Calculated properties

## NaLiS in P4/nmm, #129
r2SCAN+U ΔSCF results
Stokes shift of Eu²⁺: 0.23 eV
depth of Eu²⁺'s 5d level below the conduction band: 0.75 eV

## KCaP in Pnma, #62
r2SCAN+U ΔSCF results
Stokes shift of Eu²⁺: 0.30 eV

## KLiSiF$_{6}$ in F$\bar{4}$3m, #216
r2SCAN+U ΔSCF results
Stokes shift of Eu²⁺: 0.44 eV
depth of Eu²⁺'s 5d level below the conduction band: 1.06 eV

## SrHI in P4/nmm, #129
r2SCAN+U ΔSCF results
Stokes shift of Eu²⁺: 0.42 eV